First-principles data

Formula	Space group	Method	Remark	Result
K2TaNbO4	P-6m2	r²SCAN	-	mean atomic volume 12.6 Å³ per atom
Cu1 Nd1 Sb2	P4/nmm	r²SCAN	-	spin polarization of the current (negative for minority spin) 0.00 %; minimum plasma frequency over all directions 1.83 eV; maximum plasma frequency over all directions 5.83 eV; ρ$_{0λ}$ 20.7 10⁻¹⁶ Ω m²; ρλ figure of merit along the optimum axis 15.0 10⁻¹⁶ Ω m²; ρλ along the worst axis 85.9 10⁻¹⁶ Ω m²
Dy4VMn3BeB15	Pm	r²SCAN	4f levels left out	computed bandgap energy 0.00 eV
S1 Se1 Si1	P3$_2$21	r2SCAN with the gap of HSE06, with independent particles	-	extinction coefficient κ of the film at a wavelength of 193 nm 1.12; index of refraction of the film at 193 nm 2.28